Relaxed structures from a DFT study of these cases:
- Ge on Ga's site with added H near the interface of SiO2 on the polar faces of GaN
- Ge on Ga's site near the interface of SiO2 on the polar faces of GaN

They can include metastable forms and reference structures, such as a clean host or a free molecule. Learned potentials proposed many of the starting structures, and made any amorphous part.

A periodic cell (Ga78GeH7N75O73Si33, charge +4), relaxed in r2SCAN:
267
Lattice="11.4786 0 0 -0.4415 11.4701 0 0.483 -0.349 25.1699" pbc="T T T"
N 2.305 8.862 0.425
N 8.46 7.216 0.517
N 4.595 11.13 0.599
N 9.387 4.198 0.714
N 3.224 5.748 0.705
N 0.128 6.497 0.69
N 5.406 8.033 0.667
N 1.897 0.476 0.838
N 1.022 3.477 0.836
N 6.254 4.906 0.753
N 10.714 9.581 0.816
N 7.724 10.381 0.842
N 10.326 1.19 0.894
N 7.196 1.936 0.874
N 4.104 2.732 0.943
Ga 1.881 7.081 1.246
Ga 10.269 7.753 1.214
Ga 4.068 9.364 1.202
Ga 3.718 0.894 1.344
Ga 11.146 4.756 1.322
Ga 8.024 5.45 1.258
Ga 4.99 6.234 1.348
Ga 7.192 8.577 1.289
Ga 1.032 10.105 1.305
Ga 6.759 0.128 1.38
Ga 8.98 2.427 1.396
Ga 2.767 4.011 1.429
Ga 0.573 1.716 1.485
Ga 5.875 3.19 1.486
Ga 9.459 10.897 1.486
N 1.902 7.059 3.247
N 10.279 7.795 3.218
N 4.092 9.332 3.218
N 6.75 0.136 3.347
N 3.68 0.901 3.332
N 11.184 4.736 3.293
N 8.069 5.505 3.317
N 4.973 6.279 3.298
N 7.178 8.567 3.255
N 1.03 10.084 3.278
N 0.587 1.688 3.417
N 8.955 2.417 3.361
N 5.864 3.186 3.411
N 2.78 3.989 3.371
N 9.422 10.849 3.419
Ga 8.53 7.341 3.841
Ga 9.44 4.193 3.863
Ga 6.259 4.989 3.898
Ga 3.209 5.785 3.943
Ga 0.129 6.535 3.888
Ga 5.412 8.068 3.899
Ga 2.351 8.828 3.922
Ga 10.757 9.556 3.94
Ga 1.916 0.386 3.961
Ga 10.298 1.166 4.019
Ga 7.193 1.909 3.998
Ga 4.085 2.681 3.998
Ga 1.018 3.479 3.989
Ga 7.636 10.337 3.963
Ga 4.544 11.091 3.954
N 1.9 0.388 5.925
N 7.177 1.928 5.946
N 1.011 3.466 5.935
N 9.429 4.205 5.857
N 6.296 5.006 5.906
N 3.241 5.768 5.913
N 0.129 6.525 5.88
N 8.525 7.334 5.854
N 5.432 8.051 5.894
N 2.356 8.831 5.906
N 10.756 9.562 5.905
N 7.637 10.327 5.936
N 4.549 11.092 5.935
N 10.291 1.165 5.974
N 4.092 2.7 5.962
Ga 8.109 5.512 5.956
Ga 8.941 2.439 6.541
Ga 11.174 4.738 6.534
Ga 1.907 7.044 6.504
Ga 10.291 7.803 6.54
Ga 4.116 9.315 6.549
Ga 9.422 10.821 6.548
Ga 6.757 0.138 6.57
Ga 3.654 0.896 6.56
Ga 0.599 1.674 6.572
Ga 5.867 3.215 6.571
Ga 2.763 3.992 6.559
Ga 4.99 6.288 6.558
Ga 7.179 8.56 6.55
Ga 1.021 10.091 6.58
H 7.69 5.545 7.861
N 6.763 0.146 8.534
N 3.645 0.884 8.52
N 0.607 1.668 8.536
N 8.915 2.456 8.47
N 5.833 3.25 8.527
N 2.723 4.012 8.518
N 11.13 4.715 8.488
N 1.914 7.046 8.45
N 10.237 7.798 8.503
N 9.428 10.799 8.504
N 5.003 6.319 8.585
N 7.141 8.536 8.564
N 4.171 9.269 8.575
N 1.025 10.088 8.568
N 7.981 5.507 8.832
Ga 10.268 1.168 9.033
Ga 0.136 6.521 9.02
Ga 4.044 2.708 9.085
Ga 7.16 1.956 9.16
Ga 0.971 3.452 9.209
Ga 9.393 4.181 9.18
Ga 3.177 5.774 9.188
Ge 5.454 8.033 9.222
Ga 2.321 8.791 9.166
Ga 10.748 9.546 9.234
Ga 7.672 10.372 9.194
Ga 4.557 11.144 9.156
Ga 1.904 0.397 9.258
Ga 8.525 7.327 9.288
Ga 6.177 4.94 9.402
N 10.225 1.186 10.906
N 0.214 6.523 10.891
N 3.984 2.753 10.971
N 7.117 1.961 11.103
N 9.355 4.203 11.108
N 3.213 5.763 11.13
N 2.371 8.801 11.117
N 7.735 10.367 11.132
N 4.534 11.155 11.127
N 0.894 3.429 11.25
N 8.508 7.274 11.229
N 5.475 8.052 11.15
N 1.923 0.409 11.306
N 10.782 9.483 11.267
N 6.189 4.94 11.354
Ga 4.114 9.367 11.521
Ga 6.804 0.167 11.741
Ga 8.918 2.408 11.708
Ga 11.098 4.843 11.661
Ga 10.349 7.601 11.744
Ga 9.534 10.914 11.71
Ga 3.738 1.041 11.789
Ga 0.416 1.558 11.76
Ga 5.712 3.089 11.812
Ga 2.714 3.98 11.789
Ga 8.015 5.444 11.827
Ga 1.88 7.011 11.774
Ga 7.285 8.629 11.914
Ga 1.074 10.049 11.946
Ga 4.899 6.259 12.002
O 10.633 6.07 13.088
O 10.964 0.342 13.198
O 4.868 2.015 13.229
H 2.773 3.967 13.332
H 1.69 6.936 13.31
O 8.894 1.942 13.45
O 6.171 11.254 13.459
O 8.188 5.302 13.599
O 7.344 8.887 13.7
O 1.442 9.757 13.674
O 4.795 6.49 13.79
Si 9.805 0.904 14.284
Si 9.609 5.576 14.29
Si 7.053 10.318 14.432
O 8.5 11.062 14.716
Si 4.953 2.403 14.847
O 6.031 3.635 14.878
O 10.165 4.22 14.929
O 3.041 8.034 14.935
O 3.558 10.593 14.945
Si 2.346 9.502 14.974
Si 3.896 6.675 15.131
O 2.825 5.426 15.212
O 3.487 2.87 15.336
O 9.627 6.815 15.318
O 10.548 1.658 15.495
O 0.974 3.457 15.682
O 6.092 10.209 15.738
O 5.431 1.168 15.751
Si 2.474 3.994 15.917
Si 10.879 3.185 15.951
O 7.345 5.852 16.039
Si 4.725 11.048 15.993
Si 6.761 4.319 16.174
O 1.503 9.634 16.322
O 4.732 6.769 16.542
Si 8.501 6.949 16.466
O 7.894 3.303 16.697
O 8.166 8.527 16.655
O 10.464 9.891 16.855
O 5.596 4.444 17.302
O 10.334 3.37 17.474
O 2.617 4.207 17.483
Si 0.449 9.619 17.525
Si 8.988 9.66 17.498
O 4.194 10.783 17.492
O 8.066 10.976 17.675
Si 5.253 5.931 17.874
O 9.095 6.483 17.893
Si 8.802 3.21 18.053
O 0.504 8.182 18.29
O 0.854 10.807 18.564
O 6.581 6.437 18.692
O 8.563 1.823 18.821
Si 2.717 4.906 18.921
O 4.044 5.843 18.936
Si 4.845 -0.157 19.01
Si 7.974 0.331 18.984
O 9.357 9.212 19.019
O 6.379 0.317 19.123
O 8.326 4.364 19.095
Si 8.113 5.971 19.081
O 3.93 1.166 19.246
O 1.431 5.831 19.219
Si 0.961 7.332 19.594
O 2.862 3.663 19.921
O 4.012 10.093 20.033
Si 1.138 -0.123 20.089
Si 3.063 2.103 20.247
O 2.237 8.084 20.249
O 1.582 1.423 20.287
O 8.097 11.088 20.336
Si 9.381 10.116 20.373
O 8.572 6.612 20.485
O 10.651 11.103 20.541
O 11.206 7.181 20.653
Si 2.843 9.412 20.937
O 1.662 10.508 21.082
Si 9.742 7.384 21.295
O 9.404 8.959 21.494
O 3.899 2.184 21.638
O 5.464 0.111 22.301
O 3.247 8.983 22.472
Si 4.797 1.502 22.755
O 9.682 6.772 22.834
O 5.71 8.97 23.384
O 5.991 2.31 23.527
O 4.938 4.476 23.491
O 11.09 4.562 23.545
O 2.332 5.016 23.548
O 1.139 7.638 23.481
O 8.398 4.447 23.635
O 1.133 1.211 23.729
O 9.751 2.217 23.662
O 6.974 6.545 23.653
O 7.784 -0.237 23.8
O 4.292 6.894 23.763
Si 2.279 8.715 23.762
O 9.915 10.644 23.822
Ga 5.599 10.704 23.781
O 3.723 0.963 23.904
Ga 0.769 5.897 23.88
Si 8.536 7.046 23.933
O 8.277 8.63 23.859
O 1.59 10.192 23.886
Si 9.809 3.767 24.047
Ga 6.643 4.098 23.95
Ga 10.868 0.886 24.062
Si 3.769 5.382 24.079
Si 5.74 7.565 24.06
Si 2.305 0.269 24.241
Si 8.443 10.173 24.233
H 7.669 1.54 25.018
H 1.522 3.07 24.981
H 11.143 9.367 24.97
H 4.651 2.405 25.097

A periodic cell (Ga78GeH7N75O73Si33, charge +2), relaxed in r2SCAN:
267
Lattice="11.4786 0 0 -0.4415 11.4701 0 0.483 -0.349 25.1699" pbc="T T T"
N 2.284 8.86 0.421
N 8.451 7.207 0.499
N 4.585 11.127 0.592
N 9.374 4.181 0.695
N 3.208 5.744 0.736
N 0.094 6.487 0.7
N 5.397 8.008 0.703
N 1.875 0.467 0.84
N 0.987 3.468 0.83
N 6.236 4.888 0.769
N 10.694 9.568 0.825
N 7.711 10.363 0.837
N 10.301 1.19 0.899
N 7.192 1.922 0.885
N 4.095 2.72 0.944
Ga 8.016 5.437 1.23
Ga 1.848 7.082 1.223
Ga 10.238 7.741 1.239
Ga 4.049 9.366 1.171
Ga 3.702 0.883 1.329
Ga 11.112 4.745 1.343
Ga 7.202 8.558 1.287
Ga 1.012 10.099 1.301
Ga 6.746 0.113 1.37
Ga 8.968 2.432 1.424
Ga 2.74 3.982 1.391
Ga 4.983 6.204 1.372
Ga 0.548 1.704 1.485
Ga 5.865 3.168 1.488
Ga 9.442 10.896 1.484
N 8.077 5.502 3.235
N 1.853 7.073 3.219
N 10.23 7.784 3.244
N 4.057 9.345 3.192
N 6.738 0.115 3.346
N 3.66 0.896 3.327
N 2.739 3.951 3.334
N 11.14 4.728 3.315
N 7.197 8.548 3.255
N 1.004 10.077 3.277
N 0.565 1.676 3.415
N 8.938 2.44 3.389
N 5.853 3.162 3.412
N 4.965 6.258 3.401
N 9.405 10.85 3.418
Ga 3.098 5.75 3.837
Ga 5.414 8.137 3.807
Ga 6.37 4.933 3.88
Ga 0.087 6.53 3.893
Ga 8.496 7.266 3.925
Ga 2.326 8.828 3.913
Ga 10.729 9.547 3.939
Ga 4.525 11.097 3.949
Ga 1.895 0.38 3.956
Ga 10.275 1.172 4.018
Ga 7.184 1.889 4.003
Ga 4.066 2.677 3.986
Ga 0.976 3.464 3.986
Ga 9.378 4.236 3.954
Ga 7.632 10.325 3.963
N 3.15 5.747 5.825
Ga 4.946 6.263 5.818
N 5.419 8.088 5.837
N 1.885 0.38 5.921
N 7.158 1.918 5.95
N 4.067 2.696 5.949
N 0.985 3.461 5.927
N 9.355 4.248 5.916
N 6.314 4.98 5.879
N 0.109 6.526 5.879
N 8.483 7.278 5.909
N 2.344 8.826 5.896
N 10.739 9.557 5.904
N 7.621 10.317 5.938
N 4.533 11.084 5.934
N 10.273 1.163 5.973
Ga 8.929 2.452 6.537
Ga 11.137 4.73 6.529
Ga 1.881 7.046 6.501
Ga 10.258 7.795 6.536
Ga 7.175 8.545 6.549
Ga 9.409 10.82 6.544
Ga 6.744 0.131 6.57
Ga 3.637 0.892 6.557
Ga 0.583 1.669 6.564
Ga 5.84 3.211 6.559
Ga 2.735 3.98 6.553
Ga 8.046 5.51 6.593
Ga 4.096 9.31 6.553
Ga 1.004 10.084 6.577
H 5.185 6.338 7.826
N 1.932 7.041 8.436
N 6.758 0.137 8.535
N 3.644 0.893 8.515
N 0.608 1.664 8.525
N 8.915 2.451 8.469
N 5.837 3.249 8.513
N 2.726 4.018 8.5
N 11.139 4.714 8.476
N 10.241 7.8 8.496
N 9.43 10.799 8.5
N 8.018 5.504 8.566
N 7.134 8.54 8.57
N 4.173 9.271 8.58
N 1.028 10.081 8.565
N 5.024 6.337 8.828
Ga 10.268 1.172 9.022
Ga 0.143 6.518 9.008
Ga 7.164 1.949 9.145
Ga 4.048 2.725 9.088
Ga 9.379 4.211 9.139
Ga 1.904 0.396 9.25
Ga 0.968 3.452 9.199
Ga 3.142 5.756 9.241
Ga 8.518 7.262 9.228
Ga 2.32 8.78 9.18
Ga 10.746 9.54 9.227
Ga 7.681 10.372 9.191
Ga 4.548 11.154 9.16
Ge 5.475 8.11 9.305
Ga 6.328 4.922 9.355
N 10.23 1.186 10.896
N 0.226 6.526 10.87
N 3.988 2.766 10.968
N 7.121 1.959 11.091
N 9.352 4.21 11.077
N 3.21 5.764 11.146
N 2.372 8.796 11.121
N 7.742 10.371 11.128
N 4.53 11.163 11.133
N 0.895 3.431 11.22
N 8.501 7.268 11.19
N 5.476 8.089 11.205
N 1.926 0.411 11.297
N 6.224 4.942 11.319
N 10.785 9.485 11.264
Ga 11.103 4.846 11.62
Ga 4.092 9.384 11.568
Ga 6.806 0.169 11.733
Ga 0.425 1.573 11.734
Ga 8.923 2.417 11.68
Ga 10.353 7.591 11.704
Ga 9.543 10.918 11.701
Ga 3.738 1.061 11.783
Ga 5.717 3.1 11.788
Ga 2.705 3.983 11.83
Ga 8.031 5.447 11.821
Ga 1.874 7.001 11.835
Ga 7.307 8.633 11.92
Ga 1.081 10.047 11.946
Ga 4.9 6.237 11.998
O 10.615 6.066 13.053
O 10.974 0.346 13.188
O 4.886 2.033 13.228
H 2.734 3.91 13.35
H 1.643 6.946 13.337
O 8.922 1.972 13.433
O 6.186 11.26 13.452
O 8.19 5.309 13.596
O 7.396 8.911 13.705
O 1.495 9.794 13.672
O 4.825 6.438 13.791
Si 9.826 0.931 14.269
Si 9.618 5.588 14.273
Si 7.077 10.339 14.431
O 8.511 11.103 14.724
Si 4.975 2.43 14.843
O 6.066 3.652 14.866
O 10.175 4.242 14.933
O 3.16 8.089 14.903
Si 2.401 9.518 14.968
O 3.574 10.653 14.96
Si 3.941 6.693 15.137
O 2.85 5.481 15.293
O 9.65 6.834 15.296
O 3.523 2.909 15.35
O 10.585 1.685 15.472
O 1 3.501 15.674
O 6.115 10.236 15.737
O 5.469 1.203 15.753
Si 10.912 3.211 15.939
Si 2.507 4.031 15.939
O 7.385 5.861 16.032
Si 4.753 11.087 16
Si 6.789 4.334 16.163
O 1.549 9.598 16.318
O 4.794 6.807 16.54
Si 8.534 6.962 16.454
O 7.917 3.312 16.692
O 8.204 8.541 16.651
O 10.511 9.892 16.853
O 5.624 4.46 17.288
O 10.36 3.374 17.465
O 2.627 4.145 17.518
Si 0.498 9.611 17.522
Si 9.035 9.667 17.495
O 4.228 10.817 17.498
O 8.118 10.988 17.675
Si 5.277 5.949 17.861
O 9.129 6.489 17.88
Si 8.828 3.217 18.044
O 0.528 8.177 18.295
O 0.91 10.806 18.552
O 6.61 6.444 18.683
O 8.586 1.832 18.816
Si 2.752 4.888 18.93
O 4.069 5.84 18.92
Si 4.883 -0.163 19.031
Si 8.017 0.332 18.988
O 9.393 9.213 19.015
O 6.426 0.293 19.136
O 8.359 4.374 19.086
Si 8.141 5.982 19.066
O 1.462 5.819 19.215
O 3.991 1.168 19.292
Si 0.991 7.319 19.594
O 2.915 3.675 19.962
O 4.042 10.056 20.009
Si 1.197 -0.119 20.079
O 2.262 8.073 20.248
O 1.636 1.426 20.287
Si 3.12 2.115 20.289
O 8.154 11.096 20.336
Si 9.434 10.118 20.369
O 8.596 6.629 20.466
O 10.704 11.106 20.518
O 11.231 7.158 20.65
Si 2.878 9.399 20.938
O 1.706 10.504 21.073
Si 9.769 7.38 21.291
O 9.461 8.961 21.486
O 3.945 2.207 21.679
O 5.358 0.046 22.304
O 3.248 8.949 22.471
Si 4.826 1.474 22.79
O 9.669 6.756 22.819
O 5.72 8.959 23.437
O 4.908 4.458 23.527
O 11.056 4.57 23.529
O 1.115 7.641 23.492
O 6.039 2.228 23.581
O 9.75 2.213 23.619
O 2.312 5.032 23.587
O 1.112 1.201 23.731
O 8.355 4.421 23.654
O 6.965 6.552 23.655
Ga 5.602 10.709 23.747
O 7.789 -0.244 23.795
O 4.267 6.904 23.805
O 8.301 8.628 23.836
Si 2.27 8.708 23.753
O 9.915 10.638 23.827
O 3.7 1.002 23.939
Ga 6.596 3.995 23.948
Ga 0.739 5.896 23.893
Si 8.525 7.042 23.921
O 1.6 10.194 23.873
Si 9.785 3.754 24.034
Ga 10.847 0.886 24.079
Si 3.765 5.379 24.092
Si 5.728 7.547 24.085
Si 2.299 0.274 24.239
Si 8.442 10.166 24.228
H 7.656 1.532 25.028
H 1.466 3.06 24.975
H 11.121 9.343 24.978
H 4.664 2.386 25.098

A periodic cell (Ga78GeH7N75O73Si33, charge +2), relaxed in r2SCAN:
267
Lattice="11.4786 0 0 -0.4415 11.4701 0 0.483 -0.349 25.1699" pbc="T T T"
N 2.292 8.857 0.437
N 8.451 7.203 0.506
N 4.584 11.124 0.605
N 9.37 4.192 0.7
N 6.243 4.885 0.739
N 3.211 5.737 0.7
N 0.101 6.485 0.697
N 5.399 8.018 0.692
N 1.868 0.477 0.831
N 0.998 3.478 0.843
N 10.687 9.566 0.813
N 7.719 10.362 0.836
N 10.304 1.195 0.898
N 7.19 1.943 0.888
N 4.102 2.744 0.953
Ga 1.863 7.057 1.221
Ga 10.243 7.738 1.236
Ga 4.06 9.359 1.179
Ga 6.764 0.128 1.339
Ga 3.697 0.907 1.293
Ga 11.11 4.748 1.345
Ga 8.005 5.438 1.257
Ga 4.984 6.194 1.34
Ga 7.204 8.557 1.289
Ga 1.002 10.109 1.27
Ga 8.971 2.44 1.423
Ga 2.748 4.006 1.423
Ga 0.549 1.715 1.487
Ga 5.871 3.195 1.517
Ga 9.446 10.9 1.483
N 1.877 7.026 3.22
N 10.244 7.78 3.244
N 0.985 10.094 3.247
N 6.767 0.14 3.318
N 3.65 0.922 3.297
N 11.134 4.725 3.316
N 8.047 5.501 3.263
N 4.973 6.239 3.295
N 7.203 8.544 3.258
N 4.078 9.326 3.28
N 0.571 1.685 3.417
N 8.946 2.445 3.387
N 5.858 3.194 3.441
N 2.753 3.988 3.367
N 9.404 10.854 3.417
Ga 5.451 8.01 3.816
Ga 2.256 8.799 3.821
Ga 1.897 0.387 3.945
Ga 3.202 5.773 3.934
Ga 0.1 6.517 3.892
Ga 8.507 7.261 3.929
Ga 10.72 9.548 3.936
Ga 4.552 11.168 3.851
Ga 10.28 1.178 4.017
Ga 7.192 1.915 4.002
Ga 4.068 2.696 3.992
Ga 0.987 3.479 3.989
Ga 9.367 4.244 3.955
Ga 6.31 4.994 3.975
Ga 7.628 10.324 3.955
N 2.279 8.812 5.829
N 1.893 0.377 5.915
N 7.166 1.915 5.949
N 0.993 3.463 5.93
N 9.362 4.246 5.917
N 6.29 5.013 5.942
N 3.226 5.77 5.902
N 0.117 6.521 5.879
N 8.488 7.283 5.914
N 5.43 8.038 5.855
Ga 4.067 9.331 5.877
N 10.739 9.559 5.903
N 7.62 10.32 5.934
N 4.546 11.134 5.873
N 10.28 1.161 5.974
N 4.069 2.692 5.956
Ga 8.936 2.452 6.537
Ga 11.14 4.727 6.53
Ga 1.891 7.027 6.502
Ga 10.265 7.792 6.534
Ga 9.409 10.821 6.545
Ga 6.755 0.133 6.571
Ga 3.634 0.899 6.56
Ga 0.59 1.673 6.564
Ga 5.85 3.215 6.554
Ga 2.743 3.991 6.556
Ga 8.05 5.505 6.594
Ga 4.972 6.277 6.559
Ga 7.178 8.552 6.555
Ga 0.997 10.092 6.578
H 4.348 9.236 7.831
N 1.938 7.048 8.437
N 6.76 0.129 8.537
N 3.655 0.876 8.52
N 0.618 1.657 8.527
N 8.925 2.445 8.469
N 5.841 3.23 8.508
N 2.731 4.014 8.504
N 11.147 4.708 8.478
N 10.258 7.797 8.495
N 9.427 10.792 8.503
N 8.035 5.502 8.565
N 5.014 6.332 8.582
N 7.14 8.531 8.579
N 1.036 10.078 8.566
N 4.201 9.262 8.835
Ga 10.276 1.166 9.024
Ga 0.154 6.508 9.009
Ga 7.175 1.953 9.145
Ga 4.051 2.723 9.083
Ga 9.383 4.207 9.14
Ga 0.978 3.451 9.2
Ga 3.195 5.766 9.209
Ga 8.54 7.255 9.222
Ga 2.278 8.761 9.225
Ga 10.746 9.537 9.23
Ga 7.678 10.358 9.205
Ga 4.574 11.204 9.235
Ga 1.913 0.393 9.261
Ga 6.29 4.955 9.266
Ge 5.524 7.968 9.329
N 10.24 1.178 10.898
N 0.239 6.519 10.872
N 3.993 2.748 10.963
N 7.131 1.951 11.091
N 9.364 4.2 11.076
N 3.231 5.763 11.122
N 7.746 10.362 11.142
N 0.904 3.425 11.221
N 8.518 7.264 11.185
N 5.501 8.039 11.222
N 2.379 8.789 11.152
N 4.543 11.156 11.184
N 1.938 0.404 11.309
N 6.224 4.944 11.264
N 10.796 9.479 11.266
Ga 11.111 4.839 11.621
Ga 4.118 9.356 11.569
Ga 0.434 1.568 11.737
Ga 8.934 2.411 11.682
Ga 10.365 7.582 11.705
Ga 9.552 10.911 11.705
Ga 6.824 0.171 11.762
Ga 3.747 1.06 11.818
Ga 5.724 3.104 11.755
Ga 2.718 3.983 11.813
Ga 8.029 5.438 11.79
Ga 1.89 6.98 11.838
Ga 7.323 8.617 11.932
Ga 4.913 6.213 12.002
Ga 1.087 10.043 11.968
O 10.62 6.058 13.051
O 10.984 0.337 13.191
O 4.889 2.038 13.225
H 2.759 3.93 13.334
H 1.664 6.899 13.34
O 8.925 1.95 13.432
O 6.211 11.282 13.482
O 8.182 5.314 13.572
O 7.388 8.91 13.716
O 1.476 9.787 13.697
O 4.835 6.405 13.796
Si 9.836 0.919 14.273
Si 9.607 5.582 14.259
Si 7.088 10.339 14.45
O 8.531 11.088 14.739
Si 4.973 2.434 14.84
O 6.068 3.651 14.866
O 10.158 4.234 14.923
O 3.183 8.088 14.879
Si 2.409 9.509 14.973
O 3.578 10.651 14.959
Si 3.95 6.686 15.135
O 3.518 2.916 15.342
O 2.847 5.488 15.303
O 9.646 6.828 15.285
O 10.594 1.683 15.47
O 0.994 3.515 15.667
O 5.461 1.206 15.754
O 6.119 10.24 15.752
Si 10.908 3.214 15.932
Si 2.504 4.034 15.938
O 7.389 5.856 16.028
Si 4.753 11.089 16.002
Si 6.789 4.331 16.164
O 1.575 9.569 16.334
Si 8.538 6.958 16.45
O 4.801 6.809 16.539
O 8.215 8.539 16.648
O 7.914 3.306 16.694
O 10.529 9.881 16.852
O 5.625 4.461 17.288
O 10.359 3.377 17.459
O 2.624 4.138 17.519
Si 0.512 9.597 17.528
Si 9.05 9.662 17.492
O 4.223 10.821 17.499
O 8.138 10.986 17.673
Si 5.281 5.95 17.86
O 9.132 6.485 17.875
Si 8.83 3.215 18.043
O 0.531 8.167 18.306
O 0.923 10.797 18.554
O 6.615 6.444 18.682
O 8.592 1.83 18.816
Si 2.757 4.883 18.93
O 4.071 5.84 18.916
Si 4.891 -0.166 19.032
Si 8.029 0.327 18.984
O 9.402 9.207 19.014
O 6.437 0.281 19.127
O 8.361 4.372 19.085
Si 8.146 5.98 19.065
O 1.467 5.812 19.224
O 4.007 1.167 19.304
Si 0.998 7.311 19.604
O 2.928 3.672 19.962
O 4.051 10.051 20.009
Si 1.205 -0.122 20.078
O 1.642 1.424 20.279
Si 3.126 2.113 20.294
O 2.268 8.07 20.255
O 8.163 11.092 20.334
Si 9.443 10.113 20.367
O 8.604 6.626 20.464
O 10.713 11.1 20.516
O 11.24 7.151 20.661
Si 2.886 9.398 20.939
O 1.716 10.506 21.076
Si 9.775 7.375 21.296
O 9.468 8.957 21.486
O 3.935 2.206 21.692
O 5.358 0.052 22.305
O 3.259 8.954 22.472
Si 4.827 1.479 22.799
O 9.675 6.754 22.824
O 5.731 8.959 23.412
O 4.923 4.474 23.491
O 11.065 4.565 23.534
O 2.319 5.033 23.549
O 1.128 7.64 23.499
O 6.038 2.234 23.587
O 9.746 2.218 23.63
O 8.364 4.431 23.633
O 1.113 1.197 23.712
O 6.967 6.555 23.655
Ga 5.602 10.702 23.739
O 7.786 -0.247 23.811
O 4.267 6.911 23.797
O 8.311 8.624 23.838
Si 2.285 8.703 23.755
O 9.914 10.645 23.819
Ga 6.605 4.003 23.943
Ga 0.749 5.891 23.89
Si 8.528 7.035 23.926
O 1.613 10.189 23.882
O 3.707 1.001 23.953
Si 9.784 3.763 24.037
Ga 10.848 0.891 24.078
Si 3.77 5.377 24.064
Si 5.73 7.553 24.075
Si 2.297 0.276 24.233
Si 8.447 10.162 24.227
H 7.645 1.578 25.03
H 1.491 3.076 24.988
H 11.102 9.337 24.966
H 4.681 2.439 25.108
